| formula | space group | system | theory | cell volume per atom [Å3/atom] |
|---|---|---|---|---|
| trigonal ordered GaP0.5As0.5 | P3m1 | -0.5% equibiaxial strain in (0001) | GGA-PBEsol | 21.2 |
| hexagonal YAgO2 | P63/mmc | P = 12 GPa | LDA | 14.3 |